With r²SCAN+U, we obtain for CoFe2In3AlO10 (space group R3m) an elastic modulus (E) of 187 GPa.

Calculations on K12Ga5Ge7H41 (space group Pm) with DFT-r2SCAN yield an elastic modulus (E) of 19 GPa.

Calculations on MgSc2ZrO6 (space group R3) with DFT-r2SCAN yield an elastic modulus (E) of 222 GPa.

Calculations on Zn7Fe2O10 (space group R3m) with r²SCAN+U yield an elastic modulus (E) of 132 GPa.

With DFT-r2SCAN, we obtain for B46C13 (space group P1) an elastic modulus (E) of 520 GPa.

Calculations on Mg3V7Si5O20 (space group C2/m) with r²SCAN+U yield an elastic modulus (E) of 285 GPa.

Calculations on Cu4FeGa3Rh2O11 (space group P3m1) with r²SCAN+U yield an elastic modulus (E) of 146 GPa.

Calculations on stannite Cu2ZnSiS4 with DFT-HSE06 yield an elastic modulus (E) of 95 GPa, a shear modulus μ of 36 GPa and a bulk modulus B of 80 GPa.

Calculations on Cu3Rh2Ir6PS16 (space group I-42m) with DFT-HSE06 yield an elastic modulus (E) of 103 GPa, a shear modulus μ of 38 GPa and a bulk modulus B of 106 GPa.